Cu₂CN₂ (space group I4/mmm) (-1.5% biaxial strain in the (100) plane) was studied in GW (G0W0 from PBE), where its calculated E_g (direct) equals 1.962 eV. Within PBE+D3(BJ), PbSi₄C₇ (space group P6̄) (at 3 GPa) is found to have a calculated E_g (direct) of 0.281 eV. Within revPBE+D3(BJ), Mg4Zn3O7 (space group R3m) is found to have a calculated E_g (direct) of 2.507 eV. Within PW91, ordered Sn₀.₅Si₀.₅O₂ (space group P2₁) (+3% biaxial strain in the (001) plane) is found to have a calculated E_g (direct) of 3.180 eV. Within mBJ, TiHfMn₂O₆ (space group R3) is found to have a calculated E_g (direct) of 2.234 eV. SnGeSi₂O₈ (space group Pmmm) (+1.5% uniaxial strain along [010]) was studied in HSE06+D3(BJ), where its calculated E_g (direct) equals 4.161 eV. Within PBE+D3, rock-salt barium selenide (space group Fm3̄m) is found to have a calculated E_g (direct) of 2.354 eV. Measurements on it find a smallest direct gap of 3.66 eV (NaCl structure, 2 K, at X). rock-salt barium sulphide (space group Fm3̄m) was studied in GW (G0W0 from LDA), where its calculated E_g (direct) equals 3.804 eV. Experiment gives it a smallest direct gap of 3.94 eV (NaCl type, single crystal, 2 K, direct gap at X point).